1. elementary step CH2CH* + O* → CH2C* + OH* on Ru(10-11): r²SCAN+rVV10//rev-vdW-DF2 (remark: the same calculation in rev-vdW-DF2 missed its lab check) Ea relative to separately adsorbed reactants 1.21 eV
2. reaction Ir(Me-amd)(CO)2* + O* → Ir(Me-amd)(CO)* + CO2* on Ir(111), Me-amd: N,N'-dimethylacetamidinate: optB88-vdW//rev-vdW-DF2 (remark: the same calculation in rev-vdW-DF2 missed its lab check) Ea relative to separately adsorbed reactants 1.44 eV
3. reaction MoO2(acac)2* + O* → MoO2(CH3C(O)CHC(CH2)O)(acac)* + OH* on Mo(321), acac: acetylacetonate: r²SCAN+rVV10//rev-vdW-DF2 (remark: the same calculation in rev-vdW-DF2 missed its lab check; the barrier may be far too high, as the path may not begin at the reactant's lowest pose) Ea relative to separately adsorbed reactants 1.92 eV
4. elementary step CH3N(CH3)CHCN(CH3)CH3* + O* → CH3N(CH2)CHCN(CH3)CH3* + OH* on Co(0001): rev-vdW-DF2 (remark: this method missed its lab check) Ea relative to separately adsorbed reactants 1.29 eV
5. elementary step CH2CHCO* + O* → CHCHCO* + OH* on Rh(111): r²SCAN+rVV10//rev-vdW-DF2 (remark: the same calculation in rev-vdW-DF2 missed its lab check; the slab's lower magnetic state isn't used) Ea relative to separately adsorbed reactants 1.58 eV
6. Al(CH3)2(a) + WF6(a) → Al(CH3)2F(a) + WF5(a) on a W(110) surface: rev-vdW-DF2 (remark: this method missed its lab check; an adsorbed state has a lower form, perhaps behind a barrier; only an estimate, as no saddle converged; the top lies below the separated reactants or products) Ea relative to separately adsorbed reactants -0.12 eV
7. Si2H6* + F* → SiH3SiH2* + HF* on Si-terminated C54-TiSi2(111): RPBE//rev-vdW-DF2 Ea relative to separately adsorbed reactants 1.70 eV
8. Al-terminated γ-TiAl(110) surface reaction TiI4* + Al(CH3CH(CH2)CH3)3* → TiI3* + Al(CH3CH(CH2)CH3)3I*: r²SCAN+rVV10//rev-vdW-DF2 (remark: the same calculation in rev-vdW-DF2 missed its lab check; the energy of spin polarization is rev-vdW-DF2's; an adsorbed state has a lower form, perhaps behind a barrier; the program warned about an electronic state; close to its periodic image, so may depend on the cell's size; a lower minimum lies just before the saddle; only an estimate, as no saddle converged; the slab's lower magnetic state isn't used; the top lies below the separated reactants or products) Ea relative to separately adsorbed reactants -0.74 eV
9. elementary step Rh(CH3)(PF3)2* + H* → Rh(PF3)2* + CH4* on Al/Rh-terminated RhAl(110): optB88-vdW//rev-vdW-DF2 (remark: the same calculation in rev-vdW-DF2 missed its lab check) Ea relative to separately adsorbed reactants 0.46 eV